Computed values

When the first transition state in the aqueous cleavage of the Si-N bond of SiF-NH at a corner of the cage Si4(NH)6, whose other corners bear H (a cluster model of silicon nitride) by H3PO4 (3 further explicit waters, etchant at 1 mol/L, associative path; at this point: Si-O forms) is calculated with ωB97M-V/SMD//B3LYP-D4, the Wiberg index of the scissile Si–N bond to the leaving group is 0.80, the central Si atomic charge (IAO) is 1.84 e, the q_IAO(leaving N) is -1.20 e and the Wiberg bond index of the forming Si–O bond is 0.12.
We ran ωB97M-V//r2SCAN+rVV10 on ZrCp(NMe2)3 adsorbed on Si(110), with one H on each top Si atom (coverage 0.80 × 10¹⁴ cm⁻², molecular state) (remark: not checked against measurements) and found that its energy of adsorption, negative when adsorption is favorable is -0.73 eV.